First-principles data

Crystal & Symmetry & System & Functional & Remark & Result \\
\hline
triclinic C$_7$H$_7$KO$_6$S(010) & P-1 & H-terminated, with O beneath & r2SCAN+rVV10 & - & vertical relaxation of surface hydrogen (negative towards the centre of the slab) -0.24 Å \\
hexagonal CaPt$_3$Ga$_2$(0001) & P6/mmm & CaGa$_2$-terminated, with 3 Pt beneath & DFT-r2SCAN & - & work function Φ 4.2 eV \\
zinc-blende CdTe & F-43m & vacancy of Cd next to a vacancy of Te & DFT-r2SCAN & - & trap level E$_t$ − E$_v$ (2+/0) -0.20 eV \\
monoclinic ordered Sr$_{0.2}$Ca$_{0.8}$O & C2/m & native oxygen interstitial & r2SCAN with HSE06 band edges & - & ZPL energy for hole capture by the -2 charge state 3.05 eV; reorganization energy for hole capture by the q = -2 defect 1.24 eV; mean energy of the phonons coupled to hole capture by a centre of charge -2 47 meV; lower bound on the Huang–Rhys factor S for hole capture in charge state -2 26.4; classical barrier height E$_b$ for nonradiative h⁺ capture at q = -2 0.66 eV; emission peak energy for radiative hole capture in charge state -2 1.81 eV \\
monoclinic KGeH$_3$ & P2$_1$/m & gallium at the germanium position, host decomposition products as atomic reservoirs & r2SCAN with HSE06 band edges & further charges may be stable & formation energy at the VBM for charge state +1 -0.86 eV; formation energy at the VBM for charge state 0 1.15 eV; formation energy at the VBM for charge state -1 3.00 eV \\
Na2PbI4 & Cmmm & Pb vacancy & r2SCAN+rVV10 with HSE06 band edges & - & zero-phonon line for electron capture in charge state -1 2.23 eV; d$_{FC}$ (electron capture, initial charge state -1) 1.21 eV; ⟨ħω⟩ (e⁻ capture, initial q = -1) 12 meV; Huang–Rhys factor (lower bound) for electron capture in the -1 charge state 102.4; classical electron capture barrier for charge state -1 0.21 eV; vertical emission energy for radiative electron capture by the -1 state 1.02 eV \\
orthorhombic TiSn$_3$O$_8$ & Immm & tin on the titanium site, growth conditions giving the lowest defect formation energy & r2SCAN with HSE06 band edges & Its formation energy is below zero at every Fermi level, so either the crystal takes up this defect in bulk, or a competing phase that would limit it isn't listed & formation energy at the VBM for charge state 0 -0.29 eV \\
monoclinic K$_2$AgF$_4$(11-1) & - & KF-terminated, with F, F, KF and 2 Ag beneath & DFT-r2SCAN & - & occupied surface-state level above the bulk VBM 0.22 eV; average surface stress (f$_{xx}$ + f$_{yy}$)/2 (positive in tension) 0.0 N/m \\